We ran HSE06 on oxygen vacancy near the Al2O3/In0.5Ga0.5As(110) interface (4.2 Å into the amorphous Al2O3 from interface 2, the lower (110) face of In0.5Ga0.5As against Al2O3, at a site bonded to 3 Al) (remark: one site in one model; a metastable level; this method missed its lab check) and found that its E_t − E_v (+1/0), In0.5Ga0.5As is 0.42 eV, its thermodynamic transition level (+1/0), energy below the conduction band edge of In0.5Ga0.5As is 0.10 eV, its (+1/0) charge transition level above the VBM of amorphous Al2O3 is 3.91 eV and its thermodynamic transition level (+1/0), energy below the conduction band minimum of amorphous Al2O3 is 1.52 eV. When near-interface V_P, fully strained (pseudomorphic) In0.5Ga0.5As on InP(001) (d_int = 2.3 Å (in InP, from interface #1)) is calculated with r2SCAN (remark: one site in one model; one charge is only metastable; the same calculation in HSE06 missed its lab check), the E_t − E_v (+3/+2), In0.5Ga0.5As is -0.28 eV, the E_t − E_v (+3/+1), In0.5Ga0.5As is -0.49 eV, the E_t − E_v (+2/+1), In0.5Ga0.5As is -0.70 eV, the E_t − E_v (+1/0), In0.5Ga0.5As is 0.39 eV, the E_t − E_v (+1/-1), In0.5Ga0.5As is 0.34 eV and the E_t − E_v (0/-1), In0.5Ga0.5As is 0.28 eV.